Calculated properties

* (102) Sn2CuNiLa surface (No. 129), ISPIN = 1: r2SCAN (remark: perhaps lowered by a distortion) γ_surf 1.09 J/m^2
* GeO (P212121): r2SCANh computed E_g^dir 1.73 eV, ρ 4.80 g/cm^3, energy above the lowest-energy combination of other phases 218 meV/atom
* Ba2ThO4 (Pbam): HSE06 computed E_g^dir 4.69 eV
* Zn2CdS3 (No. 44): HSE06 enthalpy of formation -0.90 eV/atom
* AlTh4Ge (No. 97): r2SCAN+rVV10 width of the energy window where the principal components of Re ε differ in sign 0.00 eV, CIE 1976 a,b chroma 2, lightness L* 86, redness (a*) 0.00, b* component in CIE L*a*b* color space -1, lowest principal plasma energy 3.64 eV
* LuCuGe (P-6m2), (0001) surface: r2SCAN γ_surf 1.57 J/m^2
* ZnBe3Se4 (I-42m): r2SCAN V/N 18.5 Å^3/atom
* Fe10O11 (P-1): r2SCAN+U magnetization M 0.00 μB/atom
* rock-salt InAs (Fm-3m): phonons alone in r2SCAN, at 300 K electronic mean free path ℓ at T = 300 K from r²SCAN, with any spin–orbit coupling correction included 3.2 nm, resistivity due to phonon scattering at 300 K, calculated with the r2SCAN functional and any correction for spin-orbit interaction 33.95 μΩ cm
* Al7InAs8 (No. 216), temperature: 300, mass of: In, mass: 27.0: Boltzmann equation in r2SCAN+rVV10, with In's mass set to 27 four-phonon contribution to the total scattering rate of heat-carrying phonons at 300 K with one element's mass modified (BTE, r2SCAN) 15.9 %, Λ_50 at 300 K (phonon BTE, r2SCAN, mass of one element changed) 377.7 nm, κ_L along a at 300 K (BTE, r2SCAN, one element's mass modified) 60.65 W/mK, κ_L along b at 300 K (r2SCAN, phonon BTE, modified mass for one element) 60.65 W/mK, κ_L along c at 300 K (r2SCAN BTE, mass of one atomic species changed) 60.65 W/mK
* GaSc4Y5Ge3 (No. 8): r2SCAN (remark: the magnetic order is undecided) magnetization M 0.33 μB/atom
* AlMg2CuSe4 (No. 82), carriers: electrons: full matrix elements in PBEsol, on HSE06's bands electron mobility calculated with full electron–phonon matrix elements 560 cm² V⁻¹ s⁻¹
* chalcopyrite SnBeAs2: ensemble Monte Carlo (on r2SCAN's valleys corrected by HSE06) (remark: with couplings borrowed from higher states) electron drift velocity v_d (E = 100 kV/cm, T = 600 K) 0.46 10⁷ cm/s
* Cd4TeSe3 (No. 160), temperature: 300, grain: 20, mass of: Cd, mass: 65.4: Boltzmann equation in r2SCAN+rVV10, with Cd's mass set to 65.4 average lattice thermal conductivity at 300 K (BTE, r2SCAN) with the atomic mass of one element changed 3.94 W/mK, maximum directional κ_L at 300 K from the r2SCAN phonon Boltzmann transport equation with one element's mass modified 4.17 W/mK, r2SCAN BTE phonon thermal conductivity κ_ph in the direction of poorest heat conduction at 300 K, with one element assigned a different mass 3.50 W/mK, lattice thermal conductivity anisotropy κ_max/κ_min at 300 K with one element's mass changed (BTE, r2SCAN) 1.19, direction-averaged κ_L at 300 K without isotope scattering (r2SCAN phonon BTE, modified atomic mass for one element) 4.00 W/mK, mean relative phonon linewidth at 300 K (BTE, r2SCAN, one element's mass changed) 2.30 %
* wurtsalt ZrZnN2: r2SCAN shear modulus μ 89 GPa, modulus of elasticity 231 GPa
* skutterudite Rh2Ge3Se3, temperature: 600, carriers: holes, doping: 19: r2SCAN's bands with HSE06's correction to the gap (with spin-orbit coupling) computed E_g (with SOC) 0.97 eV